First-principles data

| Formula | Symmetry | Case | Theory | Remark | Result |
|---|---|---|---|---|---|
| Ba-Ag-Pd compound BaAg2Pd | Cmcm | (100) biaxial strain, ε = +0.8% | PET-MAD-S 1.6 (machine-learned potential) | - | energy relative to the unstrained structure 0.529 meV/atom; half-trace of the in-plane stress tensor (compression negative) 0.436 GPa |
| calcium fluoride | Fm-3m | (110) biaxial strain, ε = +3% | MACE-MPA-0 (machine-learned potential) | - | energy relative to the unstrained structure 8.738 meV/atom; half-trace of the in-plane stress tensor (compression negative) 3.221 GPa |
| rocksalt cadmium oxide | - | +1.6% (001) biaxial strain, out-of-plane dimension fixed | PET-OMat-S (machine-learned potential) | - | energy relative to the unstrained structure 5.507 meV/atom; half-trace of the in-plane stress tensor (compression negative) 3.898 GPa |
| Pt-Pd-Cu compound PtPd2Cu9 | P4/mmm | under uniaxial strain of -2% in the [100] direction | EAM (force field) | - | energy relative to the unstrained structure 0.692 meV/atom; stress along the uniaxial loading direction (positive for tension) -0.900 GPa |
| Rb3SbF6 | R3 | +2% (0001) biaxial strain, out-of-plane dimension fixed | DFT-PBEsol | - | energy relative to the unstrained structure 2.502 meV/atom; half-trace of the in-plane stress tensor (compression negative) 1.312 GPa |
| HfTaS2Se2 | - | sheet, +2.4% biaxial strain in its plane | PET-OMat-S (machine-learned potential) | - | energy relative to the unstrained structure 11.20 meV/atom; mean in-plane 2D stress (positive = tensile) 1.950 N/m |
| platinum | R-3m | +2% (0001) biaxial strain, out-of-plane dimension fixed | MEAM (force field) | - | energy relative to the unstrained structure 21.87 meV/atom; half-trace of the in-plane stress tensor (compression negative) 10.91 GPa |
| ruthenium germanide Ru2Ge3 | R-3c | (10-10) biaxial strain, ε = +1% | MACE-MPA-0 (machine-learned potential) | - | energy relative to the unstrained structure 2.204 meV/atom; half-trace of the in-plane stress tensor (compression negative) 2.096 GPa |
| Nb-V compound Nb5V2 | I4/mmm | -3.6% (001) biaxial strain, out-of-plane dimension fixed | DFT-PBEsol | - | energy relative to the unstrained structure 60.33 meV/atom; half-trace of the in-plane stress tensor (compression negative) -17.32 GPa |
| Ga3Al2PSb4 | R3m | -3.6% uniaxial deformation along [11-20], cell otherwise fixed | MACE-MPA-0 (machine-learned potential) | - | energy relative to the unstrained structure 11.27 meV/atom; stress along the uniaxial loading direction (positive for tension) -3.640 GPa |
| Tl3AsS3 | R3m | -0.8% biaxial strain in the (0001) plane | DFT (LDA) | - | energy relative to the unstrained structure 0.494 meV/atom; half-trace of the in-plane stress tensor (compression negative) -0.393 GPa |
| nickel cobalt germanide NiCo4Ge2 | R-3m | (0001) biaxial strain, ε = -1.5% | DFT-r2SCAN | doubtful | energy relative to the unstrained structure 7.103 meV/atom; half-trace of the in-plane stress tensor (compression negative) -6.467 GPa |
| KNp2Te6 | Immm | +3% biaxial strain in the (001) plane | MACE-MPA-0 (machine-learned potential) | - | energy relative to the unstrained structure 10.94 meV/atom; half-trace of the in-plane stress tensor (compression negative) 1.541 GPa |
| PuRu2Si2 | Fmmm | +1.2% biaxial strain in the (001) plane | PET-OMat-S (machine-learned potential) | not the ground state | energy relative to the unstrained structure 3.848 meV/atom; half-trace of the in-plane stress tensor (compression negative) 3.002 GPa |
| Hf4Se3Te5 | - | freestanding sheet, +0.75% in-plane biaxial strain | DFT-r2SCAN | - | energy relative to the unstrained structure 0.981 meV/atom; mean in-plane 2D stress (positive = tensile) 0.546 N/m |
| PtN2 | Pa-3 | +1.5% uniaxial strain along [001] | DFT-PBEsol | - | energy relative to the unstrained structure 4.651 meV/atom; stress along the uniaxial loading direction (positive for tension) 10.56 GPa |
| sodium octafluorotantalate | C2/c | (100) biaxial strain, ε = -2% | PET-OMat-S+D3(BJ) (machine-learned potential) | - | energy relative to the unstrained structure 2.438 meV/atom; half-trace of the in-plane stress tensor (compression negative) -1.636 GPa |
| cobalt palladium nickel silicide CoPd2NiSi4 | Pm | (001) biaxial strain, ε = -3% | MACE-MPA-0 (machine-learned potential) | - | energy relative to the unstrained structure 23.34 meV/atom; half-trace of the in-plane stress tensor (compression negative) -9.671 GPa |
| nickel zinc oxide NiZn2O4 | Imma | (010) biaxial strain, ε = -2.25% | DFT-PBEsol | - | energy relative to the unstrained structure 10.22 meV/atom; half-trace of the in-plane stress tensor (compression negative) -6.596 GPa |
| CdHg2S2Se | R3m | (0001) biaxial strain, ε = -2.25% | DFT-PBEsol | - | energy relative to the unstrained structure 8.011 meV/atom; half-trace of the in-plane stress tensor (compression negative) -2.087 GPa |
| indium gallium nitride In6GaN7 | R3 | under uniaxial strain of +1.2% in the [1-100] direction | GFN1-xTB (tight binding) | - | energy relative to the unstrained structure 0.680 meV/atom; stress along the uniaxial loading direction (positive for tension) 1.105 GPa |
| Mn-Fe-Pt-Ni compound Mn2FePtNi8 | Cm | +1.6% (100) biaxial strain, out-of-plane dimension fixed | PET-OMat-S (machine-learned potential) | - | energy relative to the unstrained structure 7.850 meV/atom; half-trace of the in-plane stress tensor (compression negative) 6.437 GPa |
| La-Y-In compound La3YIn4 | P4/mmm | under uniaxial strain of +4.5% in the [100] direction | DFT-PBEsol | doubtful: the k-mesh, or the interpolation on it, may be too coarse | energy relative to the unstrained structure 2.870 meV/atom; stress along the uniaxial loading direction (positive for tension) 0.488 GPa |
| NaNbO3 | P4mm | +3.6% shear strain between [001] and [110] | DFT-r2SCAN | - | energy relative to the unstrained structure 2.092 meV/atom; shearing stress (τ) 1.865 GPa |
| Sn2Ge2Si3 | R3m | +1.6% (0001) biaxial strain, out-of-plane dimension fixed | GFN1-xTB (tight binding) | - | energy relative to the unstrained structure 5.202 meV/atom; half-trace of the in-plane stress tensor (compression negative) 1.957 GPa |
| lead tin sulfide Pb2SnS3 | Pmmn | (001) biaxial strain, ε = -1% | DFT-r2SCAN | - | energy relative to the unstrained structure 2.397 meV/atom; half-trace of the in-plane stress tensor (compression negative) -1.402 GPa |
| hafnium pentatelluride | Cmcm | under uniaxial strain of -3% in the [100] direction | rev-vdW-DF2 | - | energy relative to the unstrained structure 6.224 meV/atom; stress along the uniaxial loading direction (positive for tension) -2.283 GPa |
| kesterite CZTSe | - | (110) biaxial strain, ε = +0.75% | SG4 | - | energy relative to the unstrained structure 0.787 meV/atom; half-trace of the in-plane stress tensor (compression negative) 0.802 GPa |
| Ga4SiC4 | P6_3mc | (0001) biaxial strain, ε = +0.75% | DFT-PBEsol | doubtful: two programs disagree under PBEsol | energy relative to the unstrained structure 1.788 meV/atom |
| C14H14N4O4 | P-1 | +3% (001) biaxial strain, out-of-plane dimension fixed | r²SCAN+D3(BJ) | - | energy relative to the unstrained structure 2.751 meV/atom; half-trace of the in-plane stress tensor (compression negative) 1.420 GPa |
| In2Al2P3Sb | R3m | (11-20) biaxial strain, ε = -2% | MACE-MPA-0 (machine-learned potential) | - | energy relative to the unstrained structure 7.597 meV/atom; half-trace of the in-plane stress tensor (compression negative) -2.425 GPa |
| SnGeS2Se2 | Cm | (100) biaxial strain, ε = +2% | PET-MAD-S 1.6+D3(BJ) (machine-learned potential) | - | energy relative to the unstrained structure 8.573 meV/atom; half-trace of the in-plane stress tensor (compression negative) 2.930 GPa |